Calculated properties

LiZnP [F-43m] | r2SCANh | formation energy: -0.68 eV per atom
Sr6Sb3Cl [R-3c, no. 167] | r2SCAN+rVV10 | formation energy: -1.41 eV per atom
AlB2-type BaGa2 [P6/mmm] | r2SCAN | formation energy: -0.58 eV per atom
palladium(II) fluoride [P-1, no. 2] | r2SCAN | formation energy: -1.34 eV per atom; vs measured: PdF2 (phase not stated): formation enthalpy -112 kcal/mol (298 K)